Ge-Si bond oxidation of the SiGe model cluster GeH₃-SiH₃ by aqueous peroxyacetic acid/HF, 3 additional explicit water molecules, 1 M preassociated etchant, single-step oxidation; ωB97M-V/SMD//B3LYP-D4 (remark: this method missed its lab check; the change with temperature is unreliable; ωB97M-V's barriers for Ge and SiGe are far above those from measured etch rates); maximum Gibbs energy rise from the reactants or any minimum to a later transition state at 80 °C: 129.8 kJ/mol; decadic logarithm of the Eyring–Polanyi rate per bond in s⁻¹ at 80 °C with the pre-formed etchant complex at 1 mol dm⁻³: -6.3
cleavage of the W–O bond by aqueous F⁻ in the WO₂(OH)-OWO₂OH cluster model of WO₃, microsolvated by 3 extra waters, 1 mol/L etchant, metal binds the entering ligand first; ωB97M-V/SMD//B3LYP-D4 (remark: this method missed its lab check; the change with temperature is unreliable; rough, as its top isn't a saddle; the metal has fewer neighbors than in many solids, so may react far more easily than its film; the metal may hold too few waters; ωB97M-V's barriers on metals are below measured ones; forms with a further bridge, which can be much lower, were left out); maximum Gibbs energy rise from the reactants or any minimum to a later transition state at 80 °C: 33.5 kJ/mol; log10(k_Eyring/s⁻¹) per bond at 80 °C with 1 mol/L etchant: 7.9
acid hydrolysis of the Sc–N bond in the ScN cluster model Sc(OH)F(H₂O)-NHSc(OH)₂(H₂O) by aqueous H₃O⁺, 3 more waters included explicitly, 1 mol dm⁻³ etchant, proceeds by hydrolysis; ωB97M-V/SMD//B3LYP-D4 (remark: this method missed its lab check; the change with temperature is unreliable; the metal has fewer neighbors than in many solids, so may react far more easily than its film; the metal may hold too few waters; ωB97M-V's barriers on metals are below measured ones; forms with a further bridge, which can be much lower, were left out); maximum Gibbs energy rise from the reactants or any minimum to a later transition state at 80 °C: 58.9 kJ/mol; log10(k_Eyring/s⁻¹) per bond at 80 °C with 1 mol/L etchant: 4.1; maximum Gibbs energy rise from the reactants or any minimum to a later transition state at 160 °C: 61.0 kJ/mol; log10(k_Eyring/s⁻¹) per bond at 160 °C with 1 mol/L etchant: 5.6
SiF₃-SiH₃ + HF + H₃O⁺ (aqueous Si–Si cleavage, Si cluster model), 3 more waters included explicitly, 1 mol dm⁻³ etchant with its components already associated, proceeds associatively; ωB97M-V/SMD//B3LYP-D4 (remark: this method missed its lab check; the change with temperature is unreliable); maximum Gibbs energy rise from the reactants or any minimum to a later transition state at 80 °C: 145.7 kJ/mol; decadic logarithm of the Eyring–Polanyi rate per bond in s⁻¹ at 80 °C with the pre-formed etchant complex at 1 mol dm⁻³: -8.7
SiF₃-Si(GeH₃)₃ + H₂O₂ reaction in water (Si-Si bond oxidation, SiGe cluster model), 3 more waters included explicitly, 1 mol dm⁻³ etchant, oxidation proceeds stepwise; ωB97M-V/SMD//B3LYP-D4 (remark: this method missed its lab check; the change with temperature is unreliable); maximum Gibbs energy rise from the reactants or any minimum to a later transition state at 80 °C: 79.4 kJ/mol; log10(k_Eyring/s⁻¹) per bond at 80 °C with 1 mol/L etchant: 1.1
the aqueous oxidation of the Ge-H bond of Ge(SiH3)3-H (a cluster model of SiGe) by H2O2 with HF, 3 further explicit waters, etchant at 1 mol/L, its parts already together, one-step oxidation; ωB97M-V/SMD//B3LYP-D4 (remark: this method missed its lab check; the change with temperature is unreliable; B3LYP-D4 and ωB97M-V disagree, so the saddle may be misplaced; probably too high, as this functional overestimates saddles with a long O-O bond; ωB97M-V's barriers for Ge and SiGe are far above those from measured etch rates); maximum Gibbs energy rise from the reactants or any minimum to a later transition state at 80 °C: 155.9 kJ/mol; decadic logarithm of the Eyring–Polanyi rate per bond in s⁻¹ at 80 °C with the pre-formed etchant complex at 1 mol dm⁻³: -10.2
Si–Ge oxidation by H₂SO₅(aq) in SiGe modeled as the SiH₂(OH)-GeH₃ cluster, microsolvated by 3 additional waters, 1 M etchant with its components preassociated, oxidation via a stepwise route; ωB97M-V/SMD//B3LYP-D4 (remark: this method missed its lab check; the change with temperature is unreliable; a lower path may exist; ωB97M-V's barriers for Ge and SiGe are far above those from measured etch rates); maximum Gibbs energy rise from the reactants or any minimum to a later transition state at 80 °C: 101.3 kJ/mol; decadic logarithm of the Eyring–Polanyi rate per bond in s⁻¹ at 80 °C with the pre-formed etchant complex at 1 mol dm⁻³: -2.1; maximum Gibbs energy rise from the reactants or any minimum to a later transition state at 130 °C: 110.6 kJ/mol; decadic logarithm of the Eyring–Polanyi rate per bond in s⁻¹ at 130 °C with the pre-formed etchant complex at 1 mol dm⁻³: -1.4
F⁻ attack on SiH(OH)₂-H in water with cleavage of the Si–H bond, extra explicit waters: 3, etchant: 1 M, mechanism: associative; ωB97M-V/SMD//B3LYP-D4 (remark: this method missed its lab check; the change with temperature is unreliable); maximum Gibbs energy rise from the reactants or any minimum to a later transition state at 80 °C: 85.3 kJ/mol; log10(k_Eyring/s⁻¹) per bond at 80 °C with 1 mol/L etchant: 0.3
aqueous cleavage of the Si-Si bond of SiF3-SiH2PH2 (a cluster model of phosphorus-doped silicon) by HF, extra explicit waters: 3, etchant: 1 M, mechanism: associative; ωB97M-V/SMD//B3LYP-D4 (remark: this method missed its lab check; the change with temperature is unreliable); maximum Gibbs energy rise from the reactants or any minimum to a later transition state at 80 °C: 115.9 kJ/mol; log10(k_Eyring/s⁻¹) per bond at 80 °C with 1 mol/L etchant: -4.3
aqueous-phase scission of the tungsten–oxygen bond in WO₂(OH)-OWO₂OH (a molecular model for WO₃) by the OH⁻ ion, 6 more waters included explicitly, 1 mol dm⁻³ etchant, proceeds by hydrolysis; ωB97M-V/SMD//B3LYP-D4 (remark: this method missed its lab check; the change with temperature is unreliable; the metal has fewer neighbors than in many solids, so may react far more easily than its film; the metal may hold too few waters; ωB97M-V's barriers on metals are below measured ones; forms with a further bridge, which can be much lower, were left out); maximum Gibbs energy rise from the reactants or any minimum to a later transition state at 80 °C: 37.0 kJ/mol; log10(k_Eyring/s⁻¹) per bond at 80 °C with 1 mol/L etchant: 7.4
Si-Ge bond oxidation of the SiGe model cluster Si(OH)₃-GeH₃ by aqueous peroxyacetic acid/HF, microsolvated by 3 additional waters, 1 M etchant with its components preassociated, oxidation via a stepwise route; ωB97M-V/SMD//B3LYP-D4 (remark: this method missed its lab check; the change with temperature is unreliable; ωB97M-V's barriers for Ge and SiGe are far above those from measured etch rates); maximum Gibbs energy rise from the reactants or any minimum to a later transition state at 80 °C: 96.6 kJ/mol; decadic logarithm of the Eyring–Polanyi rate per bond in s⁻¹ at 80 °C with the pre-formed etchant complex at 1 mol dm⁻³: -1.4
F⁻-induced scission of the Si-Cl bond of the halogen-etched Si model cluster Si(SiH₃)₃-Cl in water, extra explicit waters: 4, etchant: 1 M, mechanism: associative; ωB97M-V/SMD//B3LYP-D4 (remark: this method missed its lab check; the change with temperature is unreliable; rough, as its top isn't a saddle); maximum Gibbs energy rise from the reactants or any minimum to a later transition state at 80 °C: 37.0 kJ/mol; log10(k_Eyring/s⁻¹) per bond at 80 °C with 1 mol/L etchant: 7.4
the aqueous cleavage of the Sn-N bond of Sn(OH)3-NHSn(OH)3 (a cluster model of the oxidised surface of a nitride of Sn) by HF2⁻, 3 further explicit waters, etchant at 1 mol/L, a path on which the metal first binds the new group; ωB97M-V/SMD//B3LYP-D4 (remark: this method missed its lab check; the change with temperature is unreliable; the metal has fewer neighbors than in many solids, so may react far more easily than its film; the metal may hold too few waters; ωB97M-V's barriers on metals are below measured ones; forms with a further bridge, which can be much lower, were left out); maximum Gibbs energy rise from the reactants or any minimum to a later transition state at 80 °C: 71.0 kJ/mol; log10(k_Eyring/s⁻¹) per bond at 80 °C with 1 mol/L etchant: 2.4
aqueous cleavage of the In-O bond of In(OH)2(H2O)-OSn(OH)3 (a cluster model of an oxide of In, Ga, Zn or Sn, such as IGZO or ITO) by H2O2 (keeping its O-O bond), microsolvated by 3 extra waters, 1 mol/L etchant, metal binds the entering ligand first; ωB97M-V/SMD//B3LYP-D4 (remark: this method missed its lab check; the change with temperature is unreliable; the metal has fewer neighbors than in many solids, so may react far more easily than its film; the metal may hold too few waters; ωB97M-V's barriers on metals are below measured ones; forms with a further bridge, which can be much lower, were left out); maximum Gibbs energy rise from the reactants or any minimum to a later transition state at 80 °C: 52.5 kJ/mol; log10(k_Eyring/s⁻¹) per bond at 80 °C with 1 mol/L etchant: 5.1
aqueous cleavage of the Si-O bond of Si-OH at a corner of the cage Si4O6, whose other corners bear H (a cluster model of SiO2) by water, in neat water with 3 additional explicit waters, associative route; ωB97M-V/SMD//B3LYP-D4 (remark: this method missed its lab check; the change with temperature is unreliable); maximum Gibbs energy rise from the reactants or any minimum to a later transition state at 80 °C: 59.4 kJ/mol; log10(k_Eyring/s⁻¹) per bond at 80 °C in pure water: 4.1; maximum Gibbs energy rise from the reactants or any minimum to a later transition state at 160 °C: 74.3 kJ/mol; log10(k_Eyring/s⁻¹) per bond at 160 °C in pure water: 4.0
SiF₃-N(SiH₃)₂ + H₃PO₄ reaction in water (Si–N bond breaking, silicon nitride cluster model), extra explicit waters: 4, etchant: 1 M, mechanism: associative; ωB97M-V/SMD//B3LYP-D4 (remark: this method missed its lab check; the change with temperature is unreliable; ωB97M-V's Si-N barriers are far below those from measured etch rates); maximum Gibbs energy rise from the reactants or any minimum to a later transition state at 80 °C: 47.2 kJ/mol; log10(k_Eyring/s⁻¹) per bond at 80 °C with 1 mol/L etchant: 5.9; maximum Gibbs energy rise from the reactants or any minimum to a later transition state at 160 °C: 64.4 kJ/mol; log10(k_Eyring/s⁻¹) per bond at 160 °C with 1 mol/L etchant: 5.2
Sn–O bond cleavage in SnF₃-OSn(OH)₃ (a cluster model of SnO₂) by HF in aqueous solution, microsolvated by 3 extra waters, 1 mol/L etchant, metal binds the entering ligand first; ωB97M-V/SMD//B3LYP-D4 (remark: this method missed its lab check; the change with temperature is unreliable; the metal has fewer neighbors than in many solids, so may react far more easily than its film; the metal may hold too few waters; ωB97M-V's barriers on metals are below measured ones; forms with a further bridge, which can be much lower, were left out); maximum Gibbs energy rise from the reactants or any minimum to a later transition state at 80 °C: 69.4 kJ/mol; log10(k_Eyring/s⁻¹) per bond at 80 °C with 1 mol/L etchant: 2.6
aqueous-phase Ge-H oxidation of GeH₃-H by H₂O₂ with HF, 3 additional explicit water molecules, 1 M preassociated etchant, single-step oxidation; ωB97M-V/SMD//B3LYP-D4 (remark: this method missed its lab check; the change with temperature is unreliable; B3LYP-D4 and ωB97M-V disagree, so the saddle may be misplaced; probably too high, as this functional overestimates saddles with a long O-O bond; ωB97M-V's barriers for Ge and SiGe are far above those from measured etch rates); maximum Gibbs energy rise from the reactants or any minimum to a later transition state at 80 °C: 161.3 kJ/mol; decadic logarithm of the Eyring–Polanyi rate per bond in s⁻¹ at 80 °C with the pre-formed etchant complex at 1 mol dm⁻³: -11.0
hydrolytic cleavage of the silicon–oxygen bond of the low-k organosilicate model compound Si(CH₃)(OH)₂-OSiH₃ by H₃O⁺ in aqueous acid, extra explicit waters: 6, etchant: 1 M, mechanism: associative; ωB97M-V/SMD//B3LYP-D4 (remark: this method missed its lab check; the change with temperature is unreliable; probably too high, as the hydronium must stay beside the bond); maximum Gibbs energy rise from the reactants or any minimum to a later transition state at 80 °C: 84.6 kJ/mol; log10(k_Eyring/s⁻¹) per bond at 80 °C with 1 mol/L etchant: 0.4; maximum Gibbs energy rise from the reactants or any minimum to a later transition state at 160 °C: 98.9 kJ/mol; log10(k_Eyring/s⁻¹) per bond at 160 °C with 1 mol/L etchant: 1.0
Sn–O bond-breaking reaction of NH₃ with the Sn(CH₃)(OH)₂-OSn(OH)₂CH₃ cluster (Sn-oxo photoresist model) in water, microsolvated by 3 extra waters, 1 mol/L etchant, metal binds the entering ligand first; ωB97M-V/SMD//B3LYP-D4 (remark: this method missed its lab check; the change with temperature is unreliable; the metal has fewer neighbors than in many solids, so may react far more easily than its film; the metal may hold too few waters; ωB97M-V's barriers on metals are below measured ones; forms with a further bridge, which can be much lower, were left out); maximum Gibbs energy rise from the reactants or any minimum to a later transition state at 80 °C: 24.9 kJ/mol; log10(k_Eyring/s⁻¹) per bond at 80 °C with 1 mol/L etchant: 9.2
Si-Si oxidation in SiH(SiH₃)F-SiH₃ (Si cluster model) by aqueous H₂O₂ + HCl, microsolvated by 3 additional waters, 1 M etchant with its components preassociated, oxidation via a stepwise route; ωB97M-V/SMD//B3LYP-D4 (remark: this method missed its lab check; the change with temperature is unreliable); maximum Gibbs energy rise from the reactants or any minimum to a later transition state at 80 °C: 107.4 kJ/mol; decadic logarithm of the Eyring–Polanyi rate per bond in s⁻¹ at 80 °C with the pre-formed etchant complex at 1 mol dm⁻³: -3.0
the aqueous oxidation of the Si-Si bond of SiH(OH)-Si on an edge of a ten-atom cage cut from silicon and capped with H, as on a (100) face (a cluster model of silicon) by H2O2 with F⁻, 3 further explicit waters, etchant at 1 mol/L, its parts already together, multistep oxidation; ωB97M-V/SMD//B3LYP-D4 (remark: this method missed its lab check; the change with temperature is unreliable); maximum Gibbs energy rise from the reactants or any minimum to a later transition state at 80 °C: 70.0 kJ/mol; decadic logarithm of the Eyring–Polanyi rate per bond in s⁻¹ at 80 °C with the pre-formed etchant complex at 1 mol dm⁻³: 2.5
oxidative reaction between the HO₂⁻ ion and the Si–H bond of SiH(GeH₃)(OH)–H (model cluster for SiGe) in aqueous medium, 3 more waters included explicitly, 1 mol dm⁻³ etchant, oxidation proceeds stepwise; ωB97M-V/SMD//B3LYP-D4 (remark: this method missed its lab check; the change with temperature is unreliable; probably too high, as this functional overestimates saddles with a long O-O bond); maximum Gibbs energy rise from the reactants or any minimum to a later transition state at 80 °C: 64.3 kJ/mol; log10(k_Eyring/s⁻¹) per bond at 80 °C with 1 mol/L etchant: 3.4
aqueous OH⁻ etching of the Si-O bond of SiH₃-OH, extra explicit waters: 3, etchant: 1 M, mechanism: associative; ωB97M-V/SMD//B3LYP-D4 (remark: this method missed its lab check; the change with temperature is unreliable); maximum Gibbs energy rise from the reactants or any minimum to a later transition state at 80 °C: 51.4 kJ/mol; log10(k_Eyring/s⁻¹) per bond at 80 °C with 1 mol/L etchant: 5.3